Simulation summary

| Formula | Symmetry | Theory | Result |
|---|---|---|---|
| rhombohedral CrTiV₂O₆ | R3 | r2SCAN+U | hole eff. mass (ab plane) 17 m_0 |
| trigonal CoRhTeO₆ | P3̄1c | r2SCAN+U | bulk modulus B 149 GPa |
| orthorhombic V₄WCr₃ | Pmmm | r²SCAN | average Bader charge of V 0.54 e; average Bader charge of W -1.06 e; average Bader charge of Cr -0.36 e |
| RbLiUS3 | Cmcm | r2SCAN+rVV10 | effective mass of electrons along the crystallographic c axis 3.0 m_0; electron mass parallel to the a-axis 25 m_0 |
| monoclinic CsRbMnCl₄ | P2₁/m | r2SCAN+U+rVV10 | E above hull 38 meV atom⁻¹; theoretical density 3.12 g/cm3 |
| hexagonal HoNiSn | P6̄2m | r²SCAN | unscreened free-electron (Drude) plasma energy 2.96 eV; lowest principal unscreened plasma frequency 2.47 eV; lowest plasmon energy 14.77 eV; solar absorptivity of the opaque material 46 %; light transmittance τv of a 10 nm layer 27 %; width of the hyperbolic region 0.00 eV |
| monoclinic Pd₆Au₂Bi | C2/m | r²SCAN | interband contribution to ε2 at 3 eV 11; interband contribution to ε2 at 5 eV 5.6 |
| BaZn3Sn4O12 | Im-3 | r²SCAN | E above hull 79 meV atom⁻¹; E_coh 4.55 eV atom⁻¹; theoretical density 7.02 g/cm3; formation energy E_f calculated with spin–orbit coupling (SOC) -1.864 eV atom⁻¹ |
| Sc2AgAl2 | C2/m | r²SCAN | Sc-3d N(EF) per eV per Sc atom 1.04; Ag-4d N(EF) per eV per Ag atom 0.071; Al-3p N(EF) per eV per Al atom 0.26 |
| monoclinic NiAsSe | P2₁/c | HSE06 | calculated single-spin-channel band gap 1.08 eV |
| orthorhombic Mg₄In₃Sn | Pmma | r²SCAN | width of the hyperbolic region 0.00 eV; interband ε2 averaged over 800–2500 nm 65 |
| trigonal Hf₂NiCu₃In₂ | P3m1 | r²SCAN | C11 227 GPa; C12 112 GPa; C13 83.7 GPa; C33 236 GPa; C44 62.6 GPa; C14 10.7 GPa |